Computed values

When MgAl2Te4 in Ama2 is calculated with WC (remark: doubtful: it includes the strain energy of another functional's geometry), the formation enthalpy is -0.50 eV/atom.
We ran PBEsol on Cd8Hg2TeS3Se6 in Pm and found that its formation enthalpy is -0.47 eV/atom.